First-principles data

An O atom (bonded to 2 In and 1 Ga; 3.91 Å from the defect) at interstitial H (charge -1; as H on metal; nearest metals In at 1.9 Å, In at 2.0 Å, Zn at 3.3 Å, Zn at 3.3 Å and Ga at 3.3 Å) in am-InGaZnO4 was studied in HSE06 on r2SCAN geometries (remark: such values missed their lab check; a learned potential made the glass; usually not the lowest form at this charge), where its quadrupole coupling C_Q of ¹⁷O equals -5.24 MHz.